Calculated properties

TiCl4 on fluorinated monoclinic HfO2(-111) with 18.3 F/nm², adsorbed as the whole molecule, 0.76 per square nanometre
functional: r2SCAN+rVV10
remark: not checked against measurements; partly dissociated, with a bond stretched by over 18%; the surface is metastable, as it has a lower form; a bond of the surface opens
adsorption energy (negative if bound): -1.04 eV

H2 adsorbed on silicon (100)-(2×1) terminated with one H per dimer atom, adsorbed as the whole molecule, 0.85 per square nanometre
functional: ωB97M-V//r2SCAN+rVV10
remark: not checked against measurements
adsorption energy (negative if bound): -0.08 eV

Al(CH3)2Cl adsorbed on Mo(110)
functional: r2SCAN+rVV10//rev-vdW-DF2
remark: the same calculation in rev-vdW-DF2 missed its lab check; some starts fell apart, so it may be short-lived
adsorption energy (negative if bound): -2.31 eV
formation energy (against Al(s), CH4(g), HCl(g) and H2(g)): -2.09 eV

H2O on clean Ru(0001), adsorbed as the whole molecule, 0.99 per square nanometre
functional: rev-vdW-DF2
remark: the same calculation in r2SCAN+rVV10 missed its lab check
adsorption energy (negative if bound): -0.61 eV

hydroxylated monoclinic ZrO2(-111) (4.5 bridging OH per nm²) with adsorbed WCl5, adsorbed as the whole molecule, 0.75 per square nanometre
functional: ωB97M-V//r2SCAN+rVV10
remark: not checked against measurements; a bond of the surface opens
adsorption energy (negative if bound): -3.66 eV

H2S on TiN(111) with the next N layer replaced by a full layer of O, adsorbed as the whole molecule, 1.08 per square nanometre
functional: vdW-DF2
remark: not checked against measurements; an idealized termination
adsorption energy (negative if bound): -0.19 eV

SiI4 on hydroxylated α-Al2O3(0001) with 15.3 bridging OH per nm², adsorbed as the whole molecule, 0.73 per square nanometre
functional: RPBE-D3//r2SCAN+rVV10
remark: not checked against measurements
adsorption energy (negative if bound): -0.69 eV

ethylenediamine adsorbed on α-cristobalite SiO2(101) with 4.9 single silanols per nm², adsorbed as the whole molecule, 0.61 per square nanometre
functional: ωB97M-V//r2SCAN+rVV10
remark: the same calculation in r2SCAN+rVV10 missed its lab check
adsorption energy (negative if bound): -1.03 eV

atomic F on Si-terminated PtSi(011) (axes b < a < c)
functional: rev-vdW-DF2
remark: this method missed its lab check
adsorption energy (negative if bound): -5.69 eV
formation energy (against HF(g) and H2(g)): -1.80 eV

Zr(NEtMe)4 adsorbed on bare β-Ga2O3(010), adsorbed as the whole molecule, 0.49 per square nanometre
functional: r2SCAN+rVV10
remark: not checked against measurements; partly dissociated, with a bond stretched by over 18%; the surface is metastable, as it has a lower form; a bond of the surface opens
adsorption energy (negative if bound): -5.87 eV

OH on rutile TiO2(110) with a chlorinated surface of 2.6 terminal and 2.6 bridging Cl per nm², adsorbed as the whole molecule, 0.87 per square nanometre
functional: HSE06-D3//r2SCAN+rVV10
remark: not checked against measurements; depends on the slab's thickness; a bond of the surface opens
adsorption energy (negative if bound): -2.19 eV

SiCl4 on GaN(0001) with 0.75 F per top Ga atom, adsorbed as the whole molecule, 0.95 per square nanometre
functional: RPBE-D3//r2SCAN+rVV10
remark: not checked against measurements; partly dissociated, with a bond stretched by over 18%; the slab has an unscreened polarization field; at best metastable, as a reacted form is lower in r2SCAN+rVV10; a bond of the surface opens
adsorption energy (negative if bound): -0.71 eV

CO2 on suspended monolayer hexagonal BN, adsorbed as the whole molecule, 0.74 per square nanometre
functional: ωB97M-V//r2SCAN+rVV10
remark: not checked against measurements
adsorption energy (negative if bound): -0.19 eV

SiCl4 on clean Ta-terminated θ-TaN(0001), adsorbed as the whole molecule, 1.12 per square nanometre
functional: r2SCAN+rVV10
remark: this method missed its lab check; the surface is metastable, as it has a lower form; at best metastable, as a reacted form is lower in r2SCAN+rVV10
adsorption energy (negative if bound): -0.79 eV

RuCp2 adsorbed on bare NiSi(010), in the setting Pnma, whose b is the shortest axis, coverage 0.89 per nm², intact
functional: vdW-DF2
remark: not checked against measurements; the thin slab distorts; the surface is metastable, as it has a lower form; at best metastable, as a reacted form is lower in r2SCAN+rVV10
adsorption energy (negative if bound): -0.51 eV

surface-bound MoO2Br2 on (10-11)-oriented hexagonal MoSi2 with silicon termination
functional: optB88-vdW//rev-vdW-DF2
remark: the same calculation in rev-vdW-DF2 missed its lab check
adsorption energy (negative if bound): -3.41 eV
formation energy (against Mo(s), HBr(g), H2O(g) and H2(g)): -4.38 eV

EtSH adsorbed on β-Si3N4(0001) with 6.0 F and 6.0 NH per nm², adsorbed as the whole molecule, 0.67 per square nanometre
functional: RPA+rSE@PBEsol//r2SCAN+rVV10
remark: not checked against measurements
adsorption energy (negative if bound): -0.43 eV

Si-terminated TiSi(210) (lattice constants b < c < a) with adsorbed SiI4
functional: optB88-vdW//rev-vdW-DF2
remark: the same calculation in rev-vdW-DF2 missed its lab check; an adsorbate has partly split; some starts fell apart, so it may be short-lived
adsorption energy (negative if bound): -2.97 eV
formation energy (against HI(g), SiH4(g) and H2(g)): -5.71 eV

C2H6 on the Si-terminated C49-TiSi2(021) surface (a < c < b)
functional: RPBE//rev-vdW-DF2
remark: the same calculation in rev-vdW-DF2 missed its lab check
adsorption energy (negative if bound): 0.10 eV
formation energy (against CH4(g) and H2(g)): 0.92 eV

AlMe3 adsorbed on Si0.5Ge0.5(100)-(2×1), with one Cl on each dimer atom, coverage 0.82 per nm², intact
functional: HSE06-D3//r2SCAN+rVV10
remark: not checked against measurements; one random arrangement of the alloy; counts from the monomer, though the vapour can be largely dimers; at best metastable, as a reacted form is lower in r2SCAN+rVV10
adsorption energy (negative if bound): -0.47 eV

BuPO3H2 adsorbed on W(110), with half a layer of O in threefold hollows (2×1), adsorbed as the whole molecule, 0.59 per square nanometre
functional: vdW-DF2
remark: not checked against measurements
adsorption energy (negative if bound): -1.52 eV

SiMe2(NMe2)2 adsorbed on AlN(0001), with NH2 on three in four of the top Al atoms and NH3 on the rest, coverage 1.00 per nm², intact
functional: r2SCAN+rVV10
remark: not checked against measurements; the slab has an unscreened polarization field
adsorption energy (negative if bound): -0.60 eV

Cl-precovered Rh(111) (6.4 Cl per nm²) with adsorbed RhCl(PF3)2, 1.57 nm² of surface per periodic cell
functional: RPBE//rev-vdW-DF2
remark: the same calculation in rev-vdW-DF2 missed its lab check on clean surfaces
adsorption energy (negative if bound): 0.15 eV

CF4_ads on iridium (211)
functional: r2SCAN+rVV10//rev-vdW-DF2
remark: the same calculation in rev-vdW-DF2 missed its lab check
adsorption energy (negative if bound): -0.28 eV
formation energy (against HF(g), CH4(g) and H2(g)): 2.25 eV